Computed values

AuNbS2 (#194); r2SCAN meta-GGA; bulk modulus: 115 GPa
ZrPd (Cmcm); r2SCAN meta-GGA; bulk modulus: 147 GPa
Al2BaLiSi2 (#164); r2SCAN meta-GGA; bulk modulus: 53 GPa
LaMg2Sr (#225); DFT (PBE); bulk modulus: 27 GPa
spinel Al2MgSe4; r2SCAN meta-GGA; bulk modulus: 70 GPa
LiSiY (#194); r2SCAN meta-GGA; bulk modulus: 68 GPa
CoCsO4Ti (#59); r2SCAN+rVV10; bulk modulus: 91 GPa
α-quartz silica; r2SCAN meta-GGA; bulk modulus: 38 GPa [experiment: bulk modulus 36.6 GPa (quartz, isotropic polycrystalline average)]